First-principles data

ZrCrN2 (P-3m1) / GGA-PBEsol (remark: not the ground state; without LO-TO splitting) / ω_max(Γ): 569 cm^-1
half-Heusler NbCoSb (F-43m), +1.6% biaxial strain in the (001) plane / GGA-PBEsol (remark: without LO-TO splitting) / ω_max(Γ): 223 cm^-1
Nd2HgSiO6 (P4/mmm) / MACE-MPA-0 (machine-learned potential) (remark: without LO-TO splitting) / ω_max(Γ): 982 cm^-1
antiperovskite Ca3SnO (Pm-3m) / optB86b-vdW (remark: without LO-TO splitting) / ω_max(Γ): 304 cm^-1
FeIr3PtNi3 (P-4m2) / PET-OMat-S (machine-learned potential) (remark: without LO-TO splitting) / ω_max(Γ): 249 cm^-1
rutile (titania), +2.4% biaxial strain in the (001) plane / GGA-PBEsol (remark: without LO-TO splitting) / ω_max(Γ): 752 cm^-1 [experiment: unstrained TiO2 (rutile, P42/mnm): highest zone-centre phonon = 826 cm⁻¹ (B2g, highest Raman-active mode)]
Al4PN3 (#215) / PET-OMat-S (machine-learned potential) (remark: without LO-TO splitting) / ω_max(Γ): 561 cm^-1
InNaSe2 (#166), +2.4% uniaxial strain along [1-100], other dimensions held / revPBE+D3(BJ) (remark: without LO-TO splitting) / ω_max(Γ): 212 cm^-1